Computed values

Compound & Space group & System & Theory & Mean transverse strain [%] \\
\hline
tetragonal Pd$_6$ScTa & P4/mmm, #123 & -3% [110] uniaxial strain & PBEsol & 0.838 \\
CePbGa2O6 & R32 & -1.5% uniaxial strain along [0001] & PBE & 0.321 \\